Simulation summary

| compound | symmetry | case | method | result |
|---|---|---|---|---|
| trigonal Ge2Ga2Te5 | #164 | +1% biaxial strain in the (0001) plane, other dimensions held | r2SCAN+rVV10 | density of states within about 0.2 eV of the Fermi energy 0.324 states/eV per atom; average in-plane normal stress (+ tensile, − compressive) 1.105 GPa |
| Ge2SiN4 | Fd-3m | -2.25% biaxial strain in the (001) plane | DFT-LDA | energy relative to the unstrained structure 15.47 meV atom⁻¹; average in-plane normal stress (+ tensile, − compressive) -12.54 GPa |